Computed values

Q: What does DFT-LDA give for TaCu₂Co₃Al₃ (Amm2)?
A: The DOS near E_F (about ±0.4 eV) is 0.653 states/eV per atom.

Q: What does r2SCAN meta-GGA give for MoNi₄Pd₂Zn (P-4m2)?
A: The DOS near E_F (about ±0.4 eV) is 0.671 states/eV per atom and the energy of mixing ΔE_mix (reference states: MoPd₆Zn and MoNi₆Zn, both in space group P4/mmm) is 40.88 meV per atom.

Q: What does HSE06 hybrid DFT give for a neutral Ir vacancy in SrIr2Si2 (I4/mmm) (25-atom cell)?
A: The DOS near E_F (about ±0.4 eV) is 0.231 states/eV per atom.

Task: estimate the r2SCAN meta-GGA result for an In-for-Ge substitution (site 1 of 3) in Ca₂Pt₃AuGe₄ (C222) (1 out of 12).
Answer: DOS near E_F (about ±0.4 eV) 0.404 states/eV per atom

Task: estimate the HSE06 hybrid DFT result for V substituting for Cr in CrCuAl2 (P4/mmm) (1 in 8).
Answer: DOS near E_F (about ±0.4 eV) 0.298 states/eV per atom, spin polarisation near the Fermi level 2.30 %, net spin magnetization integrated over the cell 25.28 Bohr magnetons and maximum local spin moment 3.519 Bohr magnetons

Task: estimate the r2SCAN meta-GGA result for a neutral Au-on-Sc antisite in ScNi2Au (P4/mmm) (32-atom cell).
Answer: DOS near E_F (about ±0.4 eV) 0.325 states/eV per atom

Task: estimate the rMS-RPBEl result for a neutral Pt vacancy (site 2 of 4) in VPt4SSe9 (P3m1) (45-atom cell).
Answer: DOS near E_F (about ±0.4 eV) 0.372 states/eV per atom, spin polarisation near the Fermi level 24.48 %, net spin magnetization integrated over the cell 5.321 Bohr magnetons and maximum local spin moment 1.747 Bohr magnetons

Q: What does DFT (PBEsol) give for neutral Sc on the Ca site in CaScAu₄Al₂ (R-3m) (32-site supercell)?
A: The DOS near E_F (about ±0.4 eV) is 0.406 states/eV per atom.